Computed values

Task: estimate the RPBE-D3//r²SCAN+rVV10 result for trisilylamine adsorbed on bare anatase TiO2(101) (coverage 0.86 × 10¹⁴ cm⁻², molecular state) (remark: not checked against measurements; at best metastable, as a reacted form is lower in r2SCAN+rVV10).
Answer: adsorption energy, negative when adsorption is favourable -0.88 eV

Task: estimate the ωB97M-V//ωB97X-D3(BJ) result for the gas-phase fragmentation reaction [C(OH)2]⁺ → [OH]⁺ + C(OH) (remark: not checked against measurements).
Answer: E_diss at 0 K 8.64 eV

Q: What does rev-vdW-DF2 give for adsorbed cyclo-CCCH2CHCCHCH2CH on the (111) surface of iridium?
A: The q_ads (Bader) is -0.55 e, the change in work function due to adsorption of one adsorbate per 1.03 nm² is -1.11 eV and the highest harmonic wavenumber of the adsorbate is 2997 cm^-1.

Task: estimate the BEEF-vdW on rescaled rev-vdW-DF2 geometries result for W_Pd in the outermost atomic layer of Pd(100) (remark: the same calculation in rev-vdW-DF2 missed its lab check on pure metals).
Answer: substitution energy E_sub (W on the Pd site, elemental solid reference states) -0.13 eV and energy change on moving the impurity to this site from an equivalent site 3.9 Å below the surface 1.08 eV

Task: estimate the binary-encounter-Bethe (BEB) theory on Hartree-Fock orbitals with an ωB97M-V threshold result for gaseous LaCl3(NH3) (name: amminetrichlorolanthanum) (remark: not checked against measurements; Hartree-Fock's electronic state may differ from DFT's).
Answer: Maxwellian-averaged ionization rate coefficient at an electron temperature of 2 eV 4.3e-16 m³/s, Maxwellian-averaged ionization rate coefficient at an electron temperature of 3 eV 3.9e-15 m³/s, Maxwellian-averaged ionization rate coefficient at an electron temperature of 5 eV 2.6e-14 m³/s and Maxwellian-averaged ionization rate coefficient at an electron temperature of 10 eV 1.3e-13 m³/s

Q: What does harmonic transition-state theory on rev-vdW-DF2 give for the reaction TiCpCl2* → TiCl2* + (Cp)* on Si-terminated C54-TiSi2(111) (remark: this method missed its lab check on barriers; the surface itself rearranges; the saddle is mainly another motion than the bond's breaking)?
A: The log10 of the reverse reaction rate per site in s⁻¹ at unit coverages and 300 °C is 8.1.

Task: estimate the DFT (PBEsol) result for Hf-substituted anatase TiO2 (1 Hf on Ti sites per 8 formula units) (relaxed to zero stress, P-42m symmetry, referred to the ideal anatase cell with a ≤ b) (remark: not checked against measurements).
Answer: lattice constant a 3.795 angstrom, cell parameter along the b axis 3.795 angstrom, cell length c 9.704 angstrom and volume per f.u. 34.93 Å3

Q: What does r²SCAN-D4//ωB97X-D3(BJ) give for the gas-phase DEA reaction TeHCl + e⁻ → TeH + Cl⁻ (remark: not checked against measurements)?
A: The thermochemical threshold at 0 K is -1.08 eV.

Task: estimate the ωB97X-D3(BJ) result for gaseous C5Me5 (name: pentamethylcyclopentadienyl radical).
Answer: lowest Hirshfeld spin population on one C atom that bears no H -0.02 and highest Hirshfeld spin population on one C atom that bears no H 0.39

Q: What does harmonic transition-state theory on rev-vdW-DF2 give for NH3* dissociation to NH2* and H* on the Mo(110) surface at a Cp precoverage of 1.7 nm⁻² (in-plane cell area 1.75 nm²) (remark: this method missed its lab check on clean surfaces' barriers; any barrier to entering the layer is left out)?
A: The log10(s_r) at 300 °C, with s_r the reactive sticking coefficient without blocking by the layer is -0.9.

Task: estimate the scalar-relativistic LDA result for a two-atom system of uncharged Cl and Pt in free space (CM-frame energies, classical scattering off the repulsive wall of the lowest electronic state found) (remark: not checked against measurements).
Answer: cross section for momentum transfer at an energy of 100 eV 4.00 Å², cross section for momentum transfer at an energy of 300 eV 2.58 Å², cross section for momentum transfer at an energy of 1000 eV 1.43 Å² and cross section for momentum transfer at an energy of 3000 eV 0.735 Å²

Q: What does DFT (PBEsol) give for the band of the antisymmetric N-H stretch of weakly hydrogen-bonded NH2 bonded to Si (2 modes per cell) at the reacting site after the step N-H* + Si(nPr)Cl3 → N-Si(nPr)Cl2* + HCl on β-Si3N4(0001) with 6.0 NH2 and 6.0 NH per nm² (1.5 nm² cell) (remark: the product may have lower forms)?
A: The d_avg of the bonds involved in the stretching mode is 1.023 angstrom.

Q: What does hybrid DFT (HSE06) give for a Si dangling bond (backed by three O) near the interface of nitrided SiO2 on Si(110) (6.1 Å into the amorphous SiO2 from interface 1) (remark: one site in one model; a lower electronic state wasn't relaxed; a little of the charge lies in the stack's own bands; has a partly filled orbital; this method missed its lab check)?
A: The effective correlation energy U (negative for negative-U behavior), charge state 0 is 1.70 eV.

Q: What does DFT (r2SCAN) give for CoSi2 (cobalt silicide) (space group Fm-3m, #225) (fluorite, under uniaxial compressive stress in the [100] direction)?
A: The lateral strain ε_lat normal to the plane containing the load axis and [010] at 12% longitudinal compressive strain is 4.7 %.

Task: estimate the r²SCAN-D4//ωB97X-D3(BJ) result for electron-impact ion-pair formation from gas-phase GaF2(OH) yielding GaF2⁺ and OH⁻ (remark: not checked against measurements).
Answer: thermochemical threshold at 0 K 11.83 eV

Task: estimate the ωB97M-V//ωB97X-D3(BJ) result for gaseous Hf(NEtMe)3⁻ (anion of: tris(ethylmethylamido)hafnium) (remark: more diffuse functions might bind the anion more).
Answer: spin multiplicity of the ground state 1